First-principles data

α-Al₂O₃, Cl-N pair (ClO–NO), most stable configuration of each charge state; DD-r2SCAN (remark: not checked against measurements); lowest principal value of the elastic dipole (positive if it expands the crystal) (charge +2, Fermi level at the valence band top): 14.0 eV; middle principal value of the elastic dipole (positive if it expands the crystal) (charge +2, Fermi level at the valence band top): 19.8 eV; highest principal value of the elastic dipole (positive if it expands the crystal) (charge +2, Fermi level at the valence band top): 39.1 eV
α-cristobalite SiO₂(101) surface with 4.9 single silanol groups/nm², reaction O-H* + SiMe2Cl2 → O-SiMe2Cl* + HCl (first ligand exchange), computational cell spanning 1.63 nm^2; rev-vdW-DF2//r2SCAN+rVV10 (remark: not checked against measurements); adsorption energy before reaction (negative if bound): -0.50 eV; reaction energy (from the separated reactants to the separated products): -0.29 eV; reaction energy (from the separated reactants to the separated products, at the best site found): -0.46 eV; reaction energy (from the separated reactants to the adsorbed products, before desorption): -0.51 eV; desorption energy of the gaseous product: 0.22 eV
bare β-Ga2O3(010), F atom (in F3Si; bonded to Si; one of 2 alike) of reacted SiF4 (split into F3Si (on Ga and O) and F (on Ga)), coverage 0.73 per nm²; PBEsol ΔSCF on r2SCAN+rVV10 geometries (remark: its lab check passed, but had no case like this; the surface is metastable, as it has a lower form; other products may be lower); core-level F 1s binding energy (from the vacuum level of the adsorbate-free surface, calibrated to one measured line): 693.25 eV
non-crystalline Ga-Zn oxide of metal composition Ga:Zn = 1:2, O atom (bonded to 3 Ga; 3.33 Å from the defect) at an O vacancy holding one H (charge +1; as H on metal; the missing O was bonded to 1 Ga and 3 Zn; nearest metals Zn at 1.8 Å, Zn at 1.9 Å, Zn at 2.8 Å, Ga at 3.0 Å and Zn at 3.2 Å); LAK on r2SCAN geometries (remark: such values missed their lab check; a learned potential made the glass; includes a lasting rearrangement of the glass); quadrupole coupling C_Q of ¹⁷O: 5.49 MHz
a-Ni₆₀Al₁₅O₂₅, melt-quenched, collinear ferromagnetic initialisation; LDA on PBEsol geometries (remark: its elements have begun to separate, so it may depend on the cell's size; a learned potential made the glass); mean size of an atom's magnetic moment: 0.35 μB; largest size of an atom's magnetic moment: 0.80 μB
AlI₃* → AlI₂* + I* on Al/Ni-terminated NiAl(110) with 3.7 (Cp) per nm² already adsorbed, periodic surface cell of 1.64 square nanometres; harmonic transition-state theory on rev-vdW-DF2 (remark: this method missed its lab check on clean surfaces' barriers; the barrier may be too high, as the path starts above the reactants' lowest state; the saddle has no imaginary mode on a rigid slab; any barrier to entering the layer is left out; may be too fast, as any rise to the separated fragments isn't counted); log10 of the reaction probability per collision from the gas (300 °C, if the layer doesn't block it): -6.6
rock-salt MgO, B-F pair (BMg–FO), charge +1, spin 1/2, about Cs symmetry, nucleus: O with 5 Mg at 1.97 to 2.06 Å, 2.77 Å from the atom with the most spin, mean of 2 alike; DD-PBE0 on HSE06 geometries; isotropic ¹⁷O hyperfine coupling a: -41.2 MHz; axial ¹⁷O hyperfine coupling b (A∥ = a + 2b): -5.03 MHz; quadrupole coupling eQVzz/h of ¹⁷O: 1.49 MHz; net spin on the atom (in its Voronoi cell): 0.043 electrons
6-layer stack of BN in Ab Bc Ca Bc Ca Bc stacking, stacking listed bottom to top, anions in uppercase; HSE06-D3(BJ) on r2SCAN+rVV10 geometries (remark: not checked against measurements); electrostatic potential step (vacuum above minus below): 117.0 mV; out-of-plane 2D polarization (positive upward): 1.036 pC/m
amorphous In-Ga-Zn oxide (In:Ga:Zn = 5:1:6), O atom (bonded to 3 In and 1 Zn; 3.49 Å from the defect) at interstitial H (charge -1; as a hydroxyl; nearest metals Zn at 2.2 Å, Zn at 2.4 Å, In at 2.5 Å, Zn at 2.7 Å and In at 2.7 Å); HSE06 on r2SCAN geometries (remark: such values missed their lab check; a learned potential made the glass; it may ionize in a larger cell; metals trap two of the electrons, and in HSE06 such forms are almost never as stable as charge +1); quadrupole coupling C_Q of ¹⁷O: -3.64 MHz
distorted, bare (100) slab of cubic TaN, C atom (bonded to 3 H and C; one of 2 alike) of intact adsorbed AlMe2(OiPr), 0.65 nm⁻² coverage; RPBE ΔSCF on r2SCAN+rVV10 geometries (remark: its lab check passed, but had no case like this; the thin slab distorts; the surface is metastable, as it has a lower form; the slab is probably too thin, so it may be 0.4 eV off; the hole is probably overscreened in this small cell); core-level C 1s binding energy (from the Fermi level, calibrated to one measured line): 285.89 eV
bare AlN(10-10), ordered monolayer of the carboxylic acid C7H6O2 (R-COOH → RCOO* + H*, R = phenyl, H* on a surface anion), 3.24 molecules per nm², 1 per cell; optB88-vdW on rev-vdW-DF2 geometries (remark: not checked against measurements); reaction energy per molecule (from the uncoated surface and the gas, negative if favourable): -5.09 eV
a-SiOₓ (x = 1.5, Si₄₄O₆₆ model), one triplet O2 molecule, at one cell's bottleneck, in a ring of 10 Si and 9 O atoms, centred 2.49 Å from the nearest atom of the undisturbed glass, closest contact O to O 2.65 Å; transition-state theory on r2SCAN+rVV10 (remark: not checked against measurements; the glass is a bond-switching model; the search can miss sites where the gas takes an electron or reacts; uncertain by an order of magnitude or more; a real film may be far more permeable); log10 of the permeability in mol/(m s Pa) (that cell's, dilute gas, 25 °C): -15.2; log10 of the permeability in mol/(m s Pa) (that cell's, dilute gas, 200 °C): -15.1; log10 of the permeability in mol/(m s Pa) (that cell's, dilute gas, 400 °C): -14.9; log10 of the permeability in mol/(m s Pa) (that cell's, dilute gas, 900 °C): -14.6